First-principles data

[MACE-MPA-0 (machine-learned potential)] Ba4CaAl5Sn [P-6m2], neutral Al vacancy (V_Al) (3-fold site), 33-atom supercell, elemental reference states: formation energy = 1.06 eV
[PBEsol] RhCu5 [P4/mmm], (110) surface, 5.5 Å film: theoretical band gap = 0.00 eV